{"compound": "C24H38N8O8", "space_group": "P-1", "method": "r²SCAN+rVV10", "m* of holes at 9° from the normal to (100) [m0]": 6.8, "hole effective mass at 4° from the b axis [m0]": 13}
{"compound": "WCr4F12", "space_group": "I4/mmm, tetragonal", "method": "r²SCAN+U", "mh* (ab plane) [m0]": 1.4}
{"compound": "bismuth telluride", "space_group": "R3m, rhombohedral", "method": "r²SCAN+rVV10", "mh* (ab plane) [m0]": 0.27, "effective hole mass along the crystallographic c axis [m0]": 0.28, "measured": "Bi2Te3 (R-3m): hole mass = 0.09 m_e (in the basal plane, cyclotron mass, B parallel to c), hole mass = 0.2 m_e (300 K)"}
{"compound": "Ti11Ba4O26", "space_group": "P1, triclinic", "method": "r²SCAN", "m* of holes at 16° from the normal to (100) [m0]": 6.5, "effective hole mass along a direction tilted 3° from the c axis [m0]": 8.9, "mh* normal to the ac plane [m0]": 41}
{"compound": "lead zirconate", "space_group": "Cm, monoclinic", "method": "r²SCAN", "mh* along b [m0]": 0.52, "effective hole mass along the crystallographic c axis [m0]": 0.90, "mh* along a [m0]": 1.1}
{"compound": "SrBON", "space_group": "P2_1/c, monoclinic", "method": "r²SCAN", "m* of holes at 19° from the normal to (100) [m0]": 3.8, "effective hole mass along a direction tilted 19° from the c axis [m0]": 16, "mh* along b [m0]": 21}
{"compound": "PmKSe2", "space_group": "R-3m, rhombohedral", "method": "r²SCAN+rVV10", "mh* (ab plane) [m0]": 0.53, "effective hole mass along the crystallographic c axis [m0]": 2.7}
{"compound": "CrCuKF6", "space_group": "P2_1/c, monoclinic", "method": "r²SCAN+U", "mh* along b [m0]": 36, "[101] hole mass [m0]": 44}
{"compound": "Rb2Si4O9", "space_group": "P6_3/m, hexagonal", "method": "r²SCAN", "mh* (ab plane) [m0]": 4.2, "effective hole mass along the crystallographic c axis [m0]": 1.5}
{"compound": "MgGeSe3", "space_group": "P21/m", "method": "r²SCAN+rVV10", "mh* along b [m0]": 0.31, "[10−1] hole mass [m0]": 8.1, "hole mass along an axis tilted 29° from [101] [m0]": 11}
{"compound": "TaLi4NaO5", "space_group": "C2/m, monoclinic", "method": "r²SCAN", "hole mass along an axis tilted 25° from [101] [m0]": 1.4, "mh* along b [m0]": 1.5, "hole mass along an axis tilted 3° from [10−1] [m0]": 12}
{"compound": "Sn3CaBr8", "space_group": "R-3m, rhombohedral", "method": "r²SCAN+rVV10", "mh* (ab plane) [m0]": 1.1, "effective hole mass along the crystallographic c axis [m0]": 1.6}
{"compound": "Mn2PbK3F9", "space_group": "P-3m1, trigonal", "method": "r²SCAN+U", "mh* (ab plane) [m0]": 5.0, "effective hole mass along the crystallographic c axis [m0]": 23}
{"compound": "AgRaTeF", "space_group": "P4/nmm, tetragonal", "method": "r²SCAN+rVV10", "mh* (ab plane) [m0]": 0.44, "effective hole mass along the crystallographic c axis [m0]": 46}
{"compound": "CaHAt", "space_group": "P4/nmm", "method": "r²SCAN+rVV10", "mh* (ab plane) [m0]": 1.9, "effective hole mass along the crystallographic c axis [m0]": 0.29}
{"compound": "NbBi2AgO6", "space_group": "P2_1/c, monoclinic", "method": "r²SCAN", "mh* along b [m0]": 0.93, "mh* (9° from a) [m0]": 1.0, "effective hole mass along a direction tilted 9° from the normal to the a–b plane [m0]": 1.9}
{"compound": "FeYPoO6", "space_group": "P-31c, trigonal", "method": "r²SCAN+U", "mh* (ab plane) [m0]": 7.4, "effective hole mass along the crystallographic c axis [m0]": 12}
{"compound": "Zn2Cd2KP3", "space_group": "R-3m, rhombohedral", "method": "r²SCAN", "mh* (ab plane) [m0]": 0.41, "effective hole mass along the crystallographic c axis [m0]": 36}
{"compound": "Bi2BeFr4", "space_group": "R-3m, rhombohedral", "method": "r²SCAN+rVV10", "mh* (ab plane) [m0]": 1.2, "effective hole mass along the crystallographic c axis [m0]": 1.3}
{"compound": "C14H15NO", "space_group": "P-1, triclinic", "method": "r²SCAN+rVV10", "effective hole mass along a direction tilted 2° from the c axis [m0]": 2.4, "hole effective mass at 5° from the b axis [m0]": 17}
{"compound": "Na2Li(NH2)3", "space_group": "P42/m", "method": "r²SCAN", "mh* (ab plane) [m0]": 16, "effective hole mass along the crystallographic c axis [m0]": 4.7}
{"compound": "HgAsF6Br", "space_group": "P1, triclinic", "method": "r²SCAN+rVV10", "mh* along a [m0]": 2.4, "hole effective mass mh* at 2° from the b* axis [m0]": 40}
{"compound": "C5H6O4Zn", "space_group": "P2/c, monoclinic", "method": "r²SCAN+rVV10", "mh* along b [m0]": 4.5, "effective hole mass along a direction tilted 18° from the normal to the a–b plane [m0]": 6.8, "mh* (18° from a) [m0]": 14}
{"compound": "Ru2Rb3O6", "space_group": "R3, rhombohedral", "method": "r²SCAN", "effective hole mass along the crystallographic c axis [m0]": 6.7}
{"compound": "BeLuRbSe3", "space_group": "Cmcm, orthorhombic", "method": "r²SCAN+rVV10", "mh* along a [m0]": 0.22, "effective hole mass along the crystallographic c axis [m0]": 2.5, "mh* along b [m0]": 4.0}
{"compound": "KCr3Te3", "space_group": "P63/m", "method": "r²SCAN", "mh* (ab plane) [m0]": 3.7, "effective hole mass along the crystallographic c axis [m0]": 1.1}
{"compound": "SnTiSe3", "space_group": "Pnma, orthorhombic", "method": "r²SCAN+rVV10", "mh* along a [m0]": 0.32, "mh* along b [m0]": 0.51, "effective hole mass along the crystallographic c axis [m0]": 1.3}
{"compound": "Bi2Mg2Ra", "space_group": "P-3m1, trigonal", "method": "r²SCAN+rVV10", "mh* (ab plane) [m0]": 0.35, "effective hole mass along the crystallographic c axis [m0]": 0.69}
{"compound": "RhAsS4", "space_group": "C2/m, monoclinic", "method": "r²SCAN+rVV10", "mh* along b [m0]": 0.88, "[10−1] hole mass [m0]": 1.5, "effective hole mass along a direction tilted 25° from the normal to the a–b plane [m0]": 3.6}
{"compound": "Pd3MnO6", "space_group": "Cmmm, orthorhombic", "method": "r²SCAN+U", "mh* along a [m0]": 1.6, "effective hole mass along the crystallographic c axis [m0]": 1.8, "mh* along b [m0]": 13}
{"compound": "NaVOF4·H2O", "space_group": "Pna21", "method": "r²SCAN", "mh* along b [m0]": 8.2, "effective hole mass along the crystallographic c axis [m0]": 19}
{"compound": "ScCeCs2Se4", "space_group": "P-3m1, trigonal", "method": "r²SCAN+rVV10", "mh* (ab plane) [m0]": 18}